First-principles data

crystal & symmetry & measured & theory & result \\
\hline
NaHg$_{2}$O$_{2}$ & P-1, #2 & - & HSE06 & calculated smallest direct gap 2.17 eV; calculated band gap with SOC 2.10 eV \\
GeTcO$_{4}$ & I4$_{1}$md, #109 & - & HSE06 & calculated smallest direct gap 2.16 eV \\
AgIO3 & Pbca & AgIO3 (Pca21): band gap = 3.4 eV (approximate value) & HSE06 & calculated smallest direct gap 3.89 eV; calculated band gap with SOC 3.78 eV \\
BaAl$_{2}$O$_{3}$(TeO$_{3}$) & Pm, #6 & - & r2SCAN & calculated smallest direct gap 3.54 eV \\
α-NbO$_{2}$ & - & density = 5980 kg/m³ & HSE06 & calculated smallest direct gap 1.60 eV; density 5.94 g/cm3; signed distance to the hull of all other phases (positive above) -11 meV per atom \\
K$_{2}$MnCl$_{6}$ & Fm-3m, #225 & density = 2.56 g/cm³ (K2PtCl6 type, powder, X-ray density) & HSE06 & calculated smallest direct gap 2.21 eV; density 2.41 g/cm3 \\
In$_{2}$SnO$_{5}$ & C2/c, #15 & - & r2SCAN+rVV10 & calculated smallest direct gap 2.07 eV \\
YAlO$_{3}$ & Cmcm, #63 & - & HSE06 & calculated smallest direct gap 5.07 eV \\
LaMn3AlN4 & P42/m & - & HSE06 & calculated smallest direct gap 0.98 eV; density 5.71 g/cm3 \\
Cu5MnO4 & C2/m & - & r2SCAN+U & calculated smallest direct gap 0.24 eV \\
CsCuF$_{4}$ & I4/mcm, #140 & - & PBE0 & calculated smallest direct gap 5.06 eV; density 3.63 g/cm3; signed distance to the hull of all other phases (positive above) -3 meV per atom \\
Be$_{7}$C$_{2}$N$_{2}$ & P-4m2, #115 & - & HSE06 & calculated smallest direct gap 2.77 eV \\
CaFe$_{2}$O$_{4}$ & R-3m, #166 & CaFe2O4 (Pnma): band gap = 1.9 eV (p-type) & HSE06 & calculated smallest direct gap 3.22 eV \\
Cu4MoO5 & I-4 & - & r2SCAN & calculated smallest direct gap 0.38 eV \\
ordered Hg$_{0.25}$Cd$_{0.75}$Te & P-43m, #215 & Hg0.25Cd0.75Te (alloy, F-43m): optical gap = 1.15 eV (film, electrodeposited as x = 0.72, annealed at 300 C with Hg loss, optical absorption), optical gap = 1.03 eV (film, electrodeposited, annealed at 300 C, optical absorption) & HSE06 & calculated smallest direct gap 1.12 eV; calculated band gap with SOC 0.82 eV \\
Na2CaO2 & I-42d & - & r2SCAN & calculated smallest direct gap 3.06 eV \\